First-principles data

| Compound | Symmetry | Functional | Mean density of states in a window of roughly ±0.4 eV centred on EF [states/eV per atom] |
|---|---|---|---|
| AgPd14Sc | P4/mmm, no. 123 | MGGAC | 1.105 |